Simulation summary

Crystal & Space group & System & Functional & Remark & Result \\
\hline
Ga$_{7}$N$_{5}$P$_{2}$ & I-4m2 & [001] axis strained uniaxially by -2% & r2SCAN meta-GGA & - & cell volume per atom 13.5 Å³ per atom \\
matlockite-type gadolinium oxychloride & - & [001] axis strained uniaxially by +1.5% & GAM & - & largest local magnetic moment (spin contribution) 6.740 Bohr magnetons; strain energy per atom 0.106 meV/atom; uniaxial tensile stress (negative in compression) 0.402 GPa \\
FeCoNi$_{2}$ & Pmm2 & - & MACE-MPA-0 (machine-learned potential) & - & bulk modulus B$_{0}$ 192 GPa \\
FeAg$_{3}$ & Pm-3m & - & r²SCAN+SOC & not the ground state; doubtful: the run may have ended in a false, metastable or unconverged electronic or spin state & net magnetization 0.79 μB per atom \\
CTe2 & P42/mnm & - & vdW-DF3-opt2 & - & electron band mass 0.61 m₀ \\
BaCo$_{6}$As$_{2}$ & P4/mmm & (001) plane strained biaxially by +1.6% & PBEsol+DMFT & - & maximum long-time d-shell magnetic moment in the paramagnetic phase 1.178 Bohr magnetons; maximum equal-time d-shell moment 1.694 Bohr magnetons; quasiparticle mass enhancement 1/Z 2.617 \\
FeInF$_{6}$ & R-3m & - & HSE06 hybrid DFT & not the ground state & largest local magnetic moment (spin contribution) 4.239 Bohr magnetons \\
Sr$_{2}$RuZrO$_{6}$ & P4/mmm & - & HSE06 hybrid DFT & - & largest local magnetic moment (spin contribution) 1.234 Bohr magnetons \\
In4Ga3AlAs8 & P-4m2 & on the lattice of In4Ga3AlSb8 & DFT (PBEsol) & - & reflectance at 589 nm 41.06 %; 589 nm refractive index 3.257; 193 nm extinction coefficient 1.945 \\
Ti2PtSe6 & C2/m & at 3 GPa & r²SCAN+D3(BJ) & - & longest Se–X distance (X = first-shell neighbor) 2.539 Å; (V − V$_{0}$)/V$_{0}$ -6.885 % \\
Ag$_{3}$NbS$_{3}$Te & R3m & - & rSCAN & doubtful: it includes the strain energy of another functional's geometry & heat of formation -0.52 eV/atom \\
MnCo$_{2}$Ga$_{3}$ & P4/mmm & - & PET-OMat-S (machine-learned potential) & - & elastic constant C$_{44}$ 90.53 GPa; ν (Hill average) 0.300; longitudinal acoustic velocity (polycrystalline average) 5.217 km s⁻¹; S-wave velocity of the polycrystalline material 2.788 km s⁻¹; Debye temperature from elastic constants 399.8 K \\
K2Ta4V2O13 & C2/m & - & PBE+U & - & net magnetization 0.00 μB per atom \\
cesium silver bismuth chloride double perovskite & - & (001) plane strained biaxially by -2.25%, remaining dimensions unchanged & DSH & - & calculated E$_{g}$ (direct) 4.880 eV \\
Hf$_{2}$Co$_{2}$Pt & P4/mbm & - & PET-OMat-S (machine-learned potential) & - & min. optical phonon freq. at Γ (imag. as negative) 56.11 cm⁻¹ \\
CdHgS$_{2}$ & P2$_{1}$/m & - & GLLB-SC & - & direction-averaged hole mass m$_{h}$ (harmonic mean) 0.362 m₀ \\
CsKMoBr$_{6}$ & F-43m & - & HISS & - & largest local magnetic moment (spin contribution) 1.666 Bohr magnetons \\
BaRa$_{2}$Al$_{3}$Si$_{3}$H$_{3}$ & R3 & - & r2SCAN meta-GGA & - & elastic constant C$_{33}$ 76.51 GPa; elastic constant C$_{44}$ 41.07 GPa; ν (Hill average) 0.195; longitudinal acoustic velocity (polycrystalline average) 4.695 km s⁻¹; S-wave velocity of the polycrystalline material 2.892 km s⁻¹; Debye temperature from elastic constants 338.5 K \\
Co2Ni2CuRu2 & Pm & - & DFT (PBEsol) & - & cell volume per atom 11.5 Å³ per atom \\
Hf$_{2}$PtS$_{6}$ & R-3 & under 2 GPa pressure & OFR2 & - & 50th-percentile optical transition energy 3.369 eV \\
L12 HfPt$_{3}$ & - & - & MACE-MPA-0 (machine-learned potential) & - & longitudinal acoustic velocity (polycrystalline average) 4.522 km s⁻¹; S-wave velocity of the polycrystalline material 2.360 km s⁻¹; Debye temperature from elastic constants 310.0 K \\
chalcopyrite cadmium silicon phosphide & - & (001) plane strained biaxially by +1.5% & OFR2 & - & electron band mass 0.36 m₀ \\
Zr4FeCu3 & P4/mmm & - & EAM (force field) & - & min. optical phonon freq. at Γ (imag. as negative) 78.45 cm⁻¹ \\
Co$_{3}$Sn$_{4}$ & C2/m & ferromagnetic (010) planes stacked antiferromagnetically & DFT (PBEsol) & - & calculated density 9.002 g/cm³; average nearest-neighbor distance ⟨d$_{NN}$⟩ 2.543 Å \\
LaHfSbO$_{6}$ & P312 & - & MACE-MPA-0 (machine-learned potential) & - & cell volume per atom 14.7 Å³ per atom \\
Hf2C & P-3m1 & on the lattice of Nb2C & MS1 & - & density of states N(E) averaged over approximately E$_{F}$ ± 0.2 eV 0.498 states/eV per atom; average Fermi velocity 3.658 10⁵ m/s \\
EuAu & Cmcm & - & PET-OMat-S (machine-learned potential) & - & heat of formation -0.85 eV/atom \\
sudovikovite (platinum diselenide) & - & +1.8% shear, axes [1-100] and [11-20] & OFR2 & - & density of states N(E) averaged over approximately E$_{F}$ ± 0.2 eV 0.184 states/eV per atom; average Fermi velocity 3.455 10⁵ m/s \\
Co$_{4}$NiPt$_{4}$Cu & Cm & under 6 GPa pressure & HSE06 hybrid DFT & - & density of states N(E) averaged over approximately E$_{F}$ ± 0.2 eV 0.339 states/eV per atom; spin polarisation of the electronic states near the Fermi level -22.02 %; largest local magnetic moment (spin contribution) 2.288 Bohr magnetons \\
CsRbBr$_{2}$F$_{4}$ & R-3m & - & r2SCAN meta-GGA & - & heat of formation -1.94 eV/atom \\
La$_{3}$RhTe$_{2}$ & I4/mmm & - & HSE06 hybrid DFT & - & calculated bandgap energy 0.00 eV \\
langasite-type La$_{3}$Ga$_{5}$SnO$_{14}$ & - & (0001) plane strained biaxially by -2% & DFT (PBEsol) & - & electron band mass 0.40 m₀ \\